{"formula": "Nb3AsP2", "sg": "Imm2", "case": "+2% uniaxial strain along [100]", "xc": "GGA-PBE", "energy relative to the unstrained structure [meV/atom]": 4.468, "tension-positive uniaxial stress [GPa]": 4.361}
{"formula": "Ag₃Co", "sg": "No. 47", "xc": "MACE-MPA-0 (machine-learned potential)", "lowest zone-center optical phonon frequency (negative if imaginary) [cm^-1]": 73.82}
{"formula": "SnAl₃Ni₄", "sg": "No. 229", "xc": "GGA-PBEsol", "atomic volume [Å3/atom]": 12.6}
{"formula": "Ta4MoS8", "sg": "P-3m1", "case": "+0.75% uniaxial strain along [0001]", "xc": "PBE+D3(BJ)", "lattice parameter along the a axis [Å]": 3.279, "cell length c [Å]": 24.19, "theoretical density [g/cc]": 7.938, "mean nearest-neighbour distance [Å]": 2.463, "shortest Ta–neighbor distance in the first coordination shell [Å]": 2.458, "maximum distance from Ta to its first-shell neighbors [Å]": 2.476}
{"formula": "GdYO₃", "sg": "No. 156", "case": "+2% uniaxial strain along [1-100]", "xc": "GGA-PBEsol", "highest spin moment of any atom [μ_B]": 6.774, "energy relative to the unstrained structure [meV/atom]": 1.349, "tension-positive uniaxial stress [GPa]": 1.460}
{"formula": "delta′-niobium nitride", "sg": "No. 194", "xc": "WC", "remark": "doubtful: it includes the strain energy of another functional's geometry", "total energy with respect to the NaCl-type structure [meV/atom]": -166.4}
{"formula": "Al₂InP₂As", "sg": "No. 44", "xc": "HSE06@PBE", "theoretical Eg (direct) [eV]": 1.883}
{"formula": "TiCrCN", "sg": "No. 8", "case": "+3.6% uniaxial strain along [010]", "xc": "revPBE", "average DOS within approximately ±0.4 eV of the Fermi level [states/eV per atom]": 0.254, "highest spin moment of any atom [μ_B]": 1.941}